Q: What does r²SCAN give for RuCoCuGa in P4mm?
A: The density of states within about 0.4 eV of the Fermi energy is 0.795 states/eV per atom, the degree of spin polarisation around EF is -59.10 %, the isotropic shear modulus μ (Hill approximation) is 77.46 GPa, the Young's modulus E in the Hill approximation is 205.1 GPa, the C11 is 238.1 GPa and the C12 is 179.2 GPa.

Task: estimate the HISS result for LaAgPb in P6_3mc.
Answer: density of states within about 0.4 eV of the Fermi energy 0.154 states/eV per atom

Task: estimate the GGA-PBEsol result for HfTiGe4 in Amm2.
Answer: density of states within about 0.4 eV of the Fermi energy 0.355 states/eV per atom

Q: What does LDA give for Ru2CoNi2Al3 in R3m?
A: The density of states within about 0.4 eV of the Fermi energy is 0.798 states/eV per atom, the degree of spin polarisation around EF is -33.40 % and the highest spin moment of any atom is 1.511 μB.

Task: estimate the r²SCAN result for In4HgSeTeS in P2/m (1/1 SL).
Answer: density of states within about 0.4 eV of the Fermi energy 0.321 states/eV per atom

Task: estimate the r²SCAN result for WB2 in R-3m.
Answer: density of states within about 0.4 eV of the Fermi energy 0.157 states/eV per atom

Q: What does LDA give for YPt2B2C in I4/mmm?
A: The density of states within about 0.4 eV of the Fermi energy is 0.330 states/eV per atom.

Task: estimate the GGA-PBEsol result for AgIn2 in P63/mmc.
Answer: density of states within about 0.4 eV of the Fermi energy 0.343 states/eV per atom